According to HSE06-D3(BJ)//r²SCAN+rVV10, HfCl4 adsorbed on a full inhibitor layer of phenylphosphonic acid (bound by PhPO3H2 + OH* → PC6H6O3* + H2O; 3.4 per nm²), less one molecule per cell, on amorphous SiO2 surface with an OH density of 4.1 nm⁻² (1.45 nm² supercell) (remark: not checked against measurements; one patch of a glass that a learned potential made; the slab has a lower form) has a molecular ΔE_ads (negative for binding) of -2.02 eV.

According to r²SCAN+rVV10, tetrakis(dimethylamido)hafnium adsorbed on a full inhibitor layer of butanoic acid (bound by nPrCOOH + OH* → C4H7O2* + H2O; 5.0 per nm²) on amorphous HfO2 surface with an OH density of 6.7 nm⁻² (1.19 nm² supercell) (remark: not checked against measurements; one patch of a glass that a learned potential made) has a molecular ΔE_ads (negative for binding) of -0.70 eV.

At the optB88-vdW//r²SCAN+rVV10 level, bis(hexafluoroacetylacetonato)copper adsorbed on a full inhibitor layer of aniline (bound by aniline → C6H6N* + ½ H2; 5.4 per nm²), less one molecule per cell, on bare Cu(111) (1.48 nm² cell) (remark: not checked against measurements; crowded by its periodic images) shows a molecular ΔE_ads (negative for binding) of -1.37 eV.

At the rev-vdW-DF2//r²SCAN+rVV10 level, MoF6 adsorbed on (111) face of TiN with a complete NH adlayer in the bulk-continuation nitrogen sites (0.93 nm² supercell) (remark: not checked against measurements; crowded by its periodic images; the adsorbed molecule is an ion) shows a molecular ΔE_ads (negative for binding) of -1.62 eV.

According to optB88-vdW//r²SCAN+rVV10, MoO2Cl2 adsorbed on a full inhibitor layer of butanethiol (bound by BuSH → C4H9S* + ½ H2; 5.7 per nm²), less one molecule per cell, on Ru(0001) + (2×2)-O_hcp at θ = 1/4 (1.76 nm² supercell) (remark: not checked against measurements; it binds more strongly between the inhibitors; the reference layer relaxed to a lower form) has a molecular ΔE_ads (negative for binding) of -0.65 eV.

At the r²SCAN+rVV10 level, trichloro(cyclopentadienyl)hafnium adsorbed on a full inhibitor layer of aniline (bound by aniline → C6H6N* + ½ H2; 2.7 per nm²) on bare W(110) surface (1.48 nm² supercell) (remark: not checked against measurements) shows a molecular ΔE_ads (negative for binding) of -0.77 eV.

According to optB88-vdW//r²SCAN+rVV10, HfCl4 adsorbed on a full inhibitor layer of bis(dimethylamino)dimethylsilane (bound by SiMe2(NMe2)2 + H* → SiC4H12N* + C2H7N; 1.4 per nm²), less one molecule per cell, on Cu2O(100) with 5.6 bridging OH per nm² (a model of copper's native oxide) (1.43 nm² cell) (remark: not checked against measurements) has a molecular ΔE_ads (negative for binding) of -1.66 eV.

At the rev-vdW-DF2//r²SCAN+rVV10 level, bis(ethylcyclopentadienyl)ruthenium adsorbed on (0001) surface of β-Si3N4 bearing 6.0 chlorine atoms and 6.0 NH groups per square nanometer (1.50 nm² supercell) (remark: not checked against measurements) shows a molecular ΔE_ads (negative for binding) of -0.53 eV.

According to r²SCAN+rVV10, MoF6 adsorbed on a full inhibitor layer of butanal (bound by butanal → C4H7O* + ½ H2; 5.9 per nm²) on bare Mo(110) (1.54 nm² cell) (remark: not checked against measurements; the adsorbed precursor is ionized, so this holds only at about one per cell) has a molecular ΔE_ads (negative for binding) of -1.69 eV.

At the rev-vdW-DF2//r²SCAN+rVV10 level, tetrakis(dimethylamido)hafnium adsorbed on a full inhibitor layer of (dimethylamino)trimethylsilane (bound by SiMe3(NMe2) → SiC5H14N* + ½ H2; 1.9 per nm²) on bare Ir(111) surface (1.59 nm² supercell) (remark: not checked against measurements) shows a molecular ΔE_ads (negative for binding) of -0.71 eV.